DFT results

| Compound | Space group | Method | Remark | Highest optical phonon frequency at Γ [cm⁻¹] |
|---|---|---|---|---|
| Cs1 F4 H3 | R3̄c, rhombohedral | r²SCAN | has imaginary modes; without LO-TO splitting | 3201 |
| Li5 Nb1 O5 | C2/m, monoclinic | r²SCAN | without LO-TO splitting | 737 |
| Ca1 N2 Zr1 | R3̄m, rhombohedral | r²SCAN | without LO-TO splitting | 615 |
| Mg1 Sb4 Te7 | P3̄m1, trigonal | r²SCAN+rVV10 | without LO-TO splitting | 226 |
| Cu1 Nb2 O6 | P1̄, triclinic | r²SCAN | without LO-TO splitting | 865 |
| FePO₄·H₂O | C2/c, monoclinic | r²SCAN+U | without LO-TO splitting | 2918 |
| BaZrWO6 | P-31c | r²SCAN | without LO-TO splitting | 789 |
| AgAsSe2 | R-3m | r²SCAN | has imaginary modes; without LO-TO splitting | 201 |